Computed values

Crystal  Symmetry  Method  Energy of formation [eV per atom]
HfTa3Si2C6  P3m1  r²SCAN  -0.13
Hg2Ga2S3Te  Pm  PET-OMat-S (machine-learned potential)  -0.24